* orthorhombic Hg$_2$CdMgS$_4$ (#25), on the lattice of MgCdHg2Se4: r²SCAN nearest-neighbor distance averaged over all atoms 2.617 Å, ⟨d$_{NN}$⟩ (S site, 4-fold coordination) 2.648 Å
* trigonal Hg$_3$Se$_2$Te (#156), on the lattice of Cd3Se2Te: GGA-PBEsol nearest-neighbor distance averaged over all atoms 2.669 Å, ⟨d$_{NN}$⟩ (Hg site, 4-fold coordination) 2.698 Å
* trigonal Al$_2$Ti$_8$C$_3$N$_3$ (#164), on the lattice of Hf8Al2C3N3: GGA-PBE nearest-neighbor distance averaged over all atoms 2.296 Å, mean first-shell distance ⟨R⟩ for the Ti site 2.234 Å
* tetragonal VTiCN (#123), +3% uniaxial strain along [001], other dimensions held: GGA-PBEsol nearest-neighbor distance averaged over all atoms 2.098 Å, d$_{min}$(N–first shell) 2.098 Å, longest N–neighbour distance in the first coordination sphere 2.130 Å
* Ni2TeCS2 (P21), +1% biaxial strain in the (001) plane, other dimensions held: GGA-PBE nearest-neighbor distance averaged over all atoms 2.032 Å, d$_{min}$(C–first shell) 1.706 Å, longest C–neighbour distance in the first coordination sphere 2.103 Å
* hexagonal AlCuGd (#186), on the lattice of GdCuSn: GGA-PBE nearest-neighbor distance averaged over all atoms 2.834 Å, ⟨d$_{NN}$⟩ (Al site, 3-fold coordination) 2.641 Å
* monoclinic GeSi$_4$C$_5$ (#8), on the lattice of TaSi4C5: GGA-PBE nearest-neighbor distance averaged over all atoms 1.936 Å, ⟨d$_{NN}$⟩ (Ge site, 4-fold coordination) 1.990 Å
* CdCrMnO4 (C2/c), +1.8% shear strain between [100] and [010]: GGA-PBEsol nearest-neighbor distance averaged over all atoms 1.962 Å, d$_{min}$(O–first shell) 1.890 Å, longest O–neighbour distance in the first coordination sphere 2.232 Å
* trigonal SnTiS$_3$Se (#156), +2.4% biaxial strain in the (0001) plane, other dimensions held: PBE+D3(BJ) nearest-neighbor distance averaged over all atoms 2.539 Å, d$_{min}$(Se–first shell) 2.612 Å, longest Se–neighbour distance in the first coordination sphere 2.612 Å
* MoWTe$_4$, freestanding sheet: GGA-PBEsol nearest-neighbor distance averaged over all atoms 2.708 Å, vertical distance between the top and bottom atoms 3.617 Å, cell parameter a 3.495 Å, unit-cell parameter b 6.051 Å, ⟨d$_{NN}$⟩ (Te site, 3-fold coordination) 2.709 Å
* rhombohedral Cr$_2$NF (#166), on the lattice of Fe2NF: GGA-PBEsol (remark: doubtful) nearest-neighbor distance averaged over all atoms 1.886 Å, ⟨d$_{NN}$⟩ (Cr site, 4-fold coordination) 1.906 Å
* La$_2$OSe$_2$, freestanding sheet: GGA-PBE nearest-neighbor distance averaged over all atoms 2.657 Å, vertical distance between the top and bottom atoms 12.70 Å, cell parameter a 4.152 Å, mean first-shell distance ⟨R⟩ for the La site 2.716 Å
* pyrochlore Mo$_2$Gd$_2$O$_7$, +1% uniaxial strain along [001], other dimensions held: GGA-PBEsol nearest-neighbor distance averaged over all atoms 2.082 Å, d$_{min}$(Mo–first shell) 2.023 Å, longest Mo–neighbour distance in the first coordination sphere 2.025 Å
* tetragonal Cu$_2$Ag$_2$PBr (#99), on the lattice of Ag2Cu2PCl: DFT-LDA nearest-neighbor distance averaged over all atoms 2.415 Å, mean first-shell distance ⟨R⟩ for the Br site 2.482 Å
* InTe, sheet, on the lattice of InSe: GGA-PBE nearest-neighbor distance averaged over all atoms 2.811 Å, vertical distance between the top and bottom atoms 5.891 Å, ⟨d$_{NN}$⟩ (Te site, 3-fold coordination) 2.819 Å
* LiSbSe$_2$, freestanding sheet, -1% biaxial strain in its plane: GGA-PBEsol nearest-neighbor distance averaged over all atoms 2.659 Å, vertical distance between the top and bottom atoms 8.771 Å, d$_{min}$(Se–first shell) 2.513 Å, longest Se–neighbour distance in the first coordination sphere 2.949 Å